Computed values

Task: estimate the B3LYP result for dipotassium diselenide (KSe) (Cmce).
Answer: computed min. direct gap 3.002 eV

Q: What does r²SCAN give for MgCd5Te6 (C222)?
A: The computed min. direct gap is 1.462 eV.

Q: What does GW (G₀W₀@r2SCAN) give for Cs3TlF4 (R3m) (+1% biaxial strain in the (0001) plane)?
A: The computed min. direct gap is 7.309 eV.

Task: estimate the HSE result for Li2YO6I (R-3) (at 16 GPa).
Answer: computed min. direct gap 5.672 eV

Task: estimate the r2SCANh+SOC result for MgGa2HfO6 (R3) (+2.4% uniaxial strain along [11-20]).
Answer: computed min. direct gap 5.183 eV

Task: estimate the r²SCAN result for elemental chlorine (Cl) (Cmce) (at 2 GPa).
Answer: computed min. direct gap 2.914 eV

Task: estimate the HSE result for ordered Cd2Sn0.5Si0.5O4 (I-4) (on the lattice of Zn4SnSiO8).
Answer: computed min. direct gap 2.369 eV

Task: estimate the DFT-LDA result for Hf3SiO8 (Immm).
Answer: computed min. direct gap 2.551 eV

Task: estimate the r2SCAN+D3(BJ) result for InGa2Te2Se (Cm) (+3% biaxial strain in the (001) plane).
Answer: computed min. direct gap 1.281 eV

Task: estimate the HSE result for Pb4SnSTe4 (R-3m) (+2% biaxial strain in the (10-10) plane).
Answer: computed min. direct gap 0.823 eV, elastic strain energy 5.812 meV/atom and direction-averaged in-plane stress σ_ip (positive for tension) 1.420 GPa

Task: estimate the QSGW result for zinc blende beryllium monosulfide (F-43m) (+1% biaxial strain in the (110) plane).
Answer: computed min. direct gap 7.623 eV

Task: estimate the rSCAN result for AuRhO2 (P63/mmc).
Answer: computed min. direct gap 1.376 eV

Task: estimate the RS-DDH result for K2SnSe3 (P-1) (-1% biaxial strain in the (001) plane).
Answer: computed min. direct gap 3.238 eV

Task: estimate the DD-PBE0 result for KNaIn2Br4 (P2/m).
Answer: computed min. direct gap 3.964 eV

Task: estimate the GW (G₀W₀@r2SCAN) result for ZnIn2SiN4 (I-42m).
Answer: computed min. direct gap 2.283 eV

Q: What does AM05 give for ordered CdS0.4Se0.4Te0.2 (Imm2)?
A: The computed min. direct gap is 0.466 eV.

Task: estimate the r2SCAN+D3(BJ) result for MgBiSbF12 (P1).
Answer: computed min. direct gap 3.544 eV

In experiments on unstrained LiInTe2 (chalcopyrite, I-42d), the band gap is 1.46 eV.
Task: estimate the HSE result for LiInTe2 (P-3m1) (-1.5% uniaxial strain along [11-20]).
Answer: computed min. direct gap 1.475 eV, elastic strain energy 1.073 meV/atom and stress along the uniaxial loading direction (positive for tension) -0.871 GPa

Q: What does optB88-vdW give for ordered Mg0.75Hg0.25S0.5Te0.5 (P3m1)?
A: The computed min. direct gap is 0.506 eV.

Q: What does r2SCANh give for SrZrO3 (R3c) (on the lattice of CaZrO3)?
A: The computed min. direct gap is 5.586 eV.

Task: estimate the sX-LDA result for ordered Zn0.5Hg0.5S0.25Se0.25Te0.5 (Cmm2).
Answer: computed min. direct gap 0.448 eV

Q: What does PBEsol+D3(BJ) give for NaCaLuH6 (P-6)?
A: The computed min. direct gap is 3.494 eV.

Q: What does HSE give for LiAs3O8 (C2/m)?
A: The computed min. direct gap is 3.466 eV.

Task: estimate the HSEsol+SOC result for Ca2Zn3Se4Te (Imm2).
Answer: computed min. direct gap 1.766 eV